First-principles data

When Ga replacing B at the coherent twin interface with (111) twin plane in BAs in F-43m, No. 216 (rotation twin, charge state 0, relative to the same site in the bulk) is calculated with PBEsol on rescaled r2SCAN geometries (VASP) (remark: not checked against measurements), the relative defect energy ΔE at a hexagonal (h) site 1.1 Å from the fault mid-plane towards the anion-polar face is -0.091 eV and the site energy ΔE in a cubic stacking environment, 1.7 Å from the centre of the planar defect towards the cation-terminated face is -0.050 eV.
When an O atom (bonded to 3 In and 1 Zn at 1.94 to 2.42 Å) in amorphous In-Zn oxide (In:Zn = 1:1) (defect-free, quenched sample 5) is calculated with r2SCAN with semicore states (remark: such values missed their lab check; a learned potential made the glass), the ¹⁷O quadrupolar coupling constant C_Q is 4.20 MHz.